Computed values

| crystal | symmetry | system | theory | result |
|---|---|---|---|---|
| D023 hafnium trialuminide | #139 | - | PBEsol + spin-orbit coupling | ħω_p 4.5 eV; rms Fermi velocity 0.67 ×10⁶ m/s; DOS at EF summed over both spin channels 0.29 per eV per atom; λep 0.22; electron–phonon transport coupling constant λtr 0.22; phonon energy at which the cumulative transport electron-phonon coupling reaches half its total 24 meV |
| ordered Cd0.25Zn0.75Te | #215 | p-type carriers | PBEsol on HSE06 bands + spin-orbit coupling | energy of the highest-frequency phonon mode 25 meV |
| AgGaGeSe4 | #82 | - | r²SCAN | ordinary refractive index 2.774; refractive index for light polarized along the c axis 2.783 |
| BaSiTeO6 | #163 | - | r²SCAN | one-dimensional rms displacement of Ba atoms at 0 K 0.038 Å; one-dimensional rms displacement of Si atoms at 0 K 0.041 Å; one-dimensional rms displacement of Te atoms at 0 K 0.029 Å; one-dimensional rms displacement of O atoms at 0 K 0.054 Å |
| SrLa2HfO6 | #146 | - | r²SCAN | Sr-projected mean phonon frequency 157 cm⁻¹; La-projected mean phonon frequency 132 cm⁻¹; Hf-projected mean phonon frequency 157 cm⁻¹; O-projected mean phonon frequency 368 cm⁻¹ |
| CuAl | #62 | - | r²SCAN | ħω_p 7.0 eV; rms Fermi velocity 1.09 ×10⁶ m/s; DOS at EF summed over both spin channels 0.21 per eV per atom; λep 0.27; electron–phonon transport coupling constant λtr 0.27; phonon energy at which the cumulative transport electron-phonon coupling reaches half its total 15 meV |
| Ba3CrN3 | #176 | - | HSE06 + spin-orbit coupling | Seebeck coefficient Sa of the undoped material at 300 K -17 uV/K; Seebeck coefficient Sa of the undoped material at 600 K -39 uV/K; Seebeck coefficient Sa of the undoped material at 900 K -60 uV/K; Seebeck coefficient along c at zero doping and T = 300 K -12 uV/K; Seebeck coefficient along c at zero doping and T = 600 K -15 uV/K; Seebeck coefficient along c at zero doping and T = 900 K -20 uV/K |
| Ba2La2O5 | #62 | - | r²SCAN | calculated direct gap Eg^dir 2.95 eV |